According to optB88-vdW//rev-vdW-DF2, the reaction N2H4* → 2 NH2* on Ru(10-15) precovered with 1.8 (EtCp) per nm² (1.69 nm² cell) (remark: the same calculation in rev-vdW-DF2 missed its lab check on clean surfaces' barriers; any barrier to entering the layer is left out) has a transition-state energy relative to the gas-phase reactant of -1.27 eV.
According to r²SCAN+rVV10//rev-vdW-DF2, the dissociation of adsorbed AlH(CH3)2 into adsorbed AlH(CH3) and CH3 on the Al/Ni-terminated NiAl(110) surface already bearing 7.5 CH3 per nm² (slab area 0.94 × 10⁻¹⁴ cm² per cell) (remark: the same calculation in rev-vdW-DF2 missed its lab check on clean surfaces' barriers; the barrier may be far too high, as the path may not begin at the reactant's lowest pose; counts from the reactant's rearranged layer; the top may be too high, as its layer is in a higher form than the reactant's) has a transition-state energy relative to the gas-phase reactant of -0.63 eV and a transition-state energy relative to that on the clean surface, both referenced to the gas phase of 1.14 eV.
At the rev-vdW-DF2 level, bond scission in (CH3)2NNH2* to give N(CH3)2* and NH2* on Ir(111) with a pre-existing NH adlayer of density 7.8 nm⁻² (slab area 1.03 × 10⁻¹⁴ cm² per cell) (remark: this method missed its lab check on clean surfaces' barriers; the layer has a lower arrangement that the search missed; any barrier to entering the layer is left out) shows a transition-state energy relative to the gas-phase reactant of -0.05 eV.
At the r²SCAN+rVV10//rev-vdW-DF2 level, the reaction HCOOH* → HCO* + OH* on Rh(111) precovered with 1.3 acac per nm² (1.57 nm² cell, acac: acetylacetonate) (remark: the same calculation in rev-vdW-DF2 missed its lab check on clean surfaces' barriers; the barrier may be too high, as the path starts above the reactants' lowest state; any barrier to entering the layer is left out; the slab's lower magnetic state isn't used) shows a transition-state energy relative to the gas-phase reactant of -0.50 eV.
According to optB88-vdW//rev-vdW-DF2, the reaction CH3CH(CH3)OH* → CH3CH(CH3)O* + H* on Mo(110) precovered with 1.8 CH2CHCHCH2 per nm² (1.12 nm² cell) (remark: the same calculation in rev-vdW-DF2 missed its lab check on clean surfaces' barriers; the layer has a lower arrangement that the search missed; any barrier to entering the layer is left out) has a transition-state energy relative to the gas-phase reactant of -0.61 eV.
At the optB88-vdW//rev-vdW-DF2 level, Si3H8(ads) → SiH3SiHSiH3(ads) + H(ads) on C54 TiSi2(111) (Si termination, N(CH3)2 precoverage 3.7 nm⁻²) (slab area 1.36 × 10⁻¹⁴ cm² per cell) (remark: the same calculation in rev-vdW-DF2 missed its lab check on clean surfaces' barriers; the layer rearranges into a higher form than its reference, and a lower one may exist; any barrier to entering the layer is left out) shows a transition-state energy relative to the gas-phase reactant of 0.07 eV.
According to RPBE//rev-vdW-DF2, I loss from TaI5* to give TaI4* and I* on the Al-terminated (110) facet of Al3Ta already carrying 17.2 H adatoms per nm² (slab area 1.4 × 10⁻¹⁴ cm² per cell) (remark: the surface itself rearranges; the search may have missed a lower arrangement of the layer; may include a further rebuilding of the surface; any barrier to entering the layer is left out) has a transition-state energy relative to the gas-phase reactant of -0.17 eV.
According to RPBE//rev-vdW-DF2, the surface reaction Co(CH2CHCH2)(CO)3(ads) → Co(CO)3(ads) + CH2CHCH2(ads) on Co/Si-terminated CoSi(100) with preadsorbed Si at a coverage of 14.1 nm⁻² (slab area 1.56 × 10⁻¹⁴ cm² per cell) (remark: the barrier may be far too high, as the path may not begin at the reactant's lowest pose; the surface itself rearranges; DFT didn't follow the whole path) has a transition-state energy relative to the gas-phase reactant of 1.22 eV.
At the rev-vdW-DF2 level, the reaction Ni(acac)2* → Ni(acac)* + acac* on Ni/Si-terminated NiSi(111) precovered with 5.2 Cl per nm² (1.54 nm² cell, acac: acetylacetonate) (remark: this method missed its lab check on clean surfaces' barriers; the layer rearranges into a higher form than its reference, and a lower one may exist; the search may have missed a lower arrangement of the layer; a lower path may have been missed; any barrier to entering the layer is left out; the saddle is mainly another motion than the bond's breaking; DFT didn't follow the whole path) shows a transition-state energy relative to the gas-phase reactant of -0.84 eV.